Crystal; Case; Functional; Remark; Result
amorphous Si₂N₂O surface carrying 1.7 NH₂, 3.4 OH and 3.4 NH per nm², with 0.8 HF per nm² adsorbed; 1.18 nm² cell; r²SCAN+rVV10; "a rebuilt layer, which a real surface needn't reach; one patch of a glass that a learned potential made; the starting surface has a lower form"; "⟨q_Bader⟩ before modification, surface Si sites taking up 1 added F 3.25 e; avg. Bader partial charge, surface Si carrying 1 added F, after modification 3.29 e; mean length of the intact back bonds to N, O before the modification (surface Si bonded to 1 F of the added atoms) 1.700 Å; mean length of the intact back bonds to N, O after the modification (surface Si bonded to 1 F of the added atoms) 1.689 Å"
initially bare GaAs(110), after adsorbing 8.9 H per nm²; 1.35 nm² cell; r²SCAN+rVV10; -; "⟨q_Bader⟩ before modification, surface Ga sites taking up 1 added H 0.68 e; avg. Bader partial charge, surface Ga carrying 1 added H, after modification 0.89 e; average backbond length to As before the modification for surface Ga bound to 1 of the added H (intact backbonds only) 2.416 Å; d_bb(Ga–As), mean over intact back bonds, after modification, surface Ga bonded to 1 added H 2.451 Å"
HBr-covered Cu₂O(111) (0.8 HBr/nm², initially bare); 1.24 nm² cell; r²SCAN+rVV10; "a rebuilt layer, which a real surface needn't reach; its electronic state is in doubt"; "⟨q_Bader⟩ before modification, surface O sites taking up 1 added H -1.08 e; avg. Bader partial charge, surface O carrying 1 added H, after modification -1.14 e; average backbond length to Cu before the modification for surface O bound to 1 of the added H (intact backbonds only) 1.796 Å; d_bb(O–Cu), mean over intact back bonds, after modification, surface O bonded to 1 added H 1.907 Å"
GaN(0001) with 0.75 ML F (relative to top-layer Ga) and 3.8 HF nm⁻² adsorbed; 1.05 nm² cell; r²SCAN+rVV10; "a rebuilt layer, which a real surface needn't reach; the polar slab has an unscreened field"; "⟨q_Bader⟩ before modification, surface Ga sites taking up 1 added F 1.78 e; avg. Bader partial charge, surface Ga carrying 1 added F, after modification 1.84 e; mean interatomic distance prior to modification along the retained back-bonds to F and N neighbours, for surface Ga later bound to 1 newly introduced F 1.965 Å; average intact back-bond distance to F and N on the modified surface, for surface Ga coordinated by 1 added F 2.009 Å"
rearranged surface-fluorinated m-HfO₂(1̄11) slab bearing F, with HF adsorbed at an areal density of 4.6 nm⁻²; 1.31 nm² cell; r²SCAN+rVV10; a rebuilt layer, which a real surface needn't reach; "⟨q_Bader⟩ before modification, surface Hf sites taking up 1 added F 2.79 e; avg. Bader partial charge, surface Hf carrying 1 added F, after modification 2.83 e; mean interatomic distance prior to modification along the retained back-bonds to F and O neighbours, for surface Hf later bound to 1 newly introduced F 2.171 Å; average intact back-bond distance to F and O on the modified surface, for surface Hf coordinated by 1 added F 2.182 Å"
initially bare β-Si3N4(10-10), after adsorbing 1.5 HBr per nm²; 1.32 nm² cell; r²SCAN+rVV10; a rebuilt layer, which a real surface needn't reach; "⟨q_Bader⟩ before modification, surface Si sites taking up 1 added Br 3.12 e; avg. Bader partial charge, surface Si carrying 1 added Br, after modification 3.13 e; average backbond length to N before the modification for surface Si bound to 1 of the added Br (intact backbonds only) 1.644 Å; d_bb(Si–N), mean over intact back bonds, after modification, surface Si bonded to 1 added Br 1.720 Å"
pristine rutile SnO₂(110) after adsorption of 7.0 HF/nm²; 1.29 nm² cell; r²SCAN+rVV10; sensitive to the slab's thickness; "⟨q_Bader⟩ before modification, surface O sites taking up 1 added H -1.22 e; avg. Bader partial charge, surface O carrying 1 added H, after modification -1.27 e; average backbond length to Sn before the modification for surface O bound to 1 of the added H (intact backbonds only) 1.978 Å; d_bb(O–Sn), mean over intact back bonds, after modification, surface O bonded to 1 added H 2.084 Å"
initially bare 4H-SiC(112̄0) after adsorption of 18.6 H per nm²; 1.07 nm² cell; r²SCAN+rVV10; a rebuilt layer, which a real surface needn't reach; "⟨q_Bader⟩ before modification, surface Si sites taking up 1 added H 2.75 e; avg. Bader partial charge, surface Si carrying 1 added H, after modification 2.89 e; average backbond length to C before the modification for surface Si bound to 1 of the added H (intact backbonds only) 1.794 Å; d_bb(Si–C), mean over intact back bonds, after modification, surface Si bonded to 1 added H 1.868 Å"
initially bare m-WO₃(001) after substitution of 3.7 O/nm² by 2 Br per O removed; 1.08 nm² cell; r²SCAN+rVV10; -; "⟨q_Bader⟩ before modification, surface W sites taking up 1 added Br 3.12 e; avg. Bader partial charge, surface W carrying 1 added Br, after modification 3.01 e; average backbond length to O before the modification for surface W bound to 1 of the added Br (intact backbonds only) 1.929 Å; d_bb(W–O), mean over intact back bonds, after modification, surface W bonded to 1 added Br 1.906 Å"
H-terminated Ge(111) (one H per top Ge atom) with 2.4 HCl per nm² adsorbed; 1.25 nm² cell; r²SCAN+rVV10; a rebuilt layer, which a real surface needn't reach; "⟨q_Bader⟩ before modification, surface Ge sites taking up 1 added Cl 0.31 e; avg. Bader partial charge, surface Ge carrying 1 added Cl, after modification 0.67 e; average initial length of the Ge–Ge back bonds left unbroken by the modification, for surface Ge atoms that bond to 1 added Cl 2.438 Å; avg. Ge-Ge back bond length, modified surface, intact bonds, surface Ge with 1 added Cl 2.429 Å"
HBr/Y₂O₃(111) (bixbyite phase, coverage 9.3 nm⁻², clean starting surface); 1.94 nm² cell; r²SCAN+rVV10; a rebuilt layer, which a real surface needn't reach; "mean Bader charge on the unmodified surface, lifted O bonded to 3 added H -1.46 e; post-modification mean Bader charge, lifted surface O bonded to 3 added H -1.18 e"
TiSi₂(C54)(001), rearranged from the bare surface, at 15.3 adsorbed Br per nm²; 1.57 nm² cell; r²SCAN+rVV10; "a lower structure may exist; a rebuilt layer, which a real surface needn't reach; r2SCAN+rVV10's magnetism here may be an artefact"; "⟨q_Bader⟩ before modification, surface Ti sites taking up 1 added Br 1.26 e; avg. Bader partial charge, surface Ti carrying 1 added Br, after modification 1.33 e; avg. length of intact Ti–Si/Ti–Ti back bonds, before modification, surface Ti binding 1 added Br 2.694 Å; average length of intact back bonds to Si and Ti after modification, for surface Ti bonded to 1 added Br 2.719 Å"
initially bare hexagonal La2O3(0001), after adsorbing 0.8 HCl per nm²; 1.20 nm² cell; r²SCAN+rVV10; -; "⟨q_Bader⟩ before modification, surface La sites taking up 1 added Cl 2.09 e; avg. Bader partial charge, surface La carrying 1 added Cl, after modification 2.10 e; average backbond length to O before the modification for surface La bound to 1 of the added Cl (intact backbonds only) 2.535 Å; d_bb(La–O), mean over intact back bonds, after modification, surface La bonded to 1 added Cl 2.598 Å"
S-adsorbed Rh(111) (θ = 5.4 S/nm², initially adsorbate-free surface); 0.75 nm² cell; r²SCAN+rVV10; r2SCAN+rVV10's magnetism here may be an artefact; "⟨q_Bader⟩ before modification, surface Rh sites taking up 1 added S -0.05 e; avg. Bader partial charge, surface Rh carrying 1 added S, after modification 0.08 e; average initial length of the Rh–Rh back bonds left unbroken by the modification, for surface Rh atoms that bond to 1 added S 2.668 Å; avg. Rh-Rh back bond length, modified surface, intact bonds, surface Rh with 1 added S 2.683 Å"
CoSi₂(111) (Si/Co/Si trilayer termination) + 12.8 Br/nm² (adsorbed on the bare surface); 1.10 nm² cell; r²SCAN+rVV10; a rebuilt layer, which a real surface needn't reach; "⟨q_Bader⟩ before modification, surface Si sites taking up 1 added Br 0.41 e; avg. Bader partial charge, surface Si carrying 1 added Br, after modification 0.68 e; average backbond length to Co before the modification for surface Si bound to 1 of the added Br (intact backbonds only) 2.264 Å; d_bb(Si–Co), mean over intact back bonds, after modification, surface Si bonded to 1 added Br 2.379 Å"
initially bare Nb(110), after adsorbing 26.1 F per nm²; 0.92 nm² cell; r²SCAN+rVV10; a rebuilt layer, which a real surface needn't reach; "mean Bader charge on the unmodified surface, lifted Nb bonded to 6 added F -0.10 e; post-modification mean Bader charge, lifted surface Nb bonded to 6 added F 3.12 e"
initially bare amorphous InGaZnO4, after adsorbing 12.0 HBr per nm²; 1.16 nm² cell; r²SCAN+rVV10; "a rebuilt layer, which a real surface needn't reach; one patch of a glass that a learned potential made"; "mean Bader charge on the unmodified surface, lifted Zn bonded to 4 added Br 1.28 e; post-modification mean Bader charge, lifted surface Zn bonded to 4 added Br 1.02 e"
reconstructed, F-bearing fluorinated wurtzite ZnO(101̄0) surface with 4.5 HF/nm² adsorbed; 1.34 nm² cell; r²SCAN+rVV10; a rebuilt layer, which a real surface needn't reach; "mean Bader charge on the unmodified surface, lifted Zn bonded to 1 added F 1.34 e; post-modification mean Bader charge, lifted surface Zn bonded to 1 added F 1.47 e; average length of the intact Zn–O back bonds before surface modification (lifted surface Zn bonded to 1 added F) 1.934 Å; ⟨d(Zn–O)⟩ after modification (unbroken back bonds, lifted surface Zn bound to 1 added F) 1.982 Å"
Cl-adsorbed Ta(110) (θ = 13.0 Cl/nm², initially adsorbate-free surface); 0.92 nm² cell; r²SCAN+rVV10; -; "⟨q_Bader⟩ before modification, surface Ta sites taking up 3 added Cl -0.12 e; avg. Bader partial charge, surface Ta carrying 3 added Cl, after modification 0.52 e; average initial length of the Ta–Ta back bonds left unbroken by the modification, for surface Ta atoms that bond to 3 added Cl 2.825 Å; avg. Ta-Ta back bond length, modified surface, intact bonds, surface Ta with 3 added Cl 2.858 Å"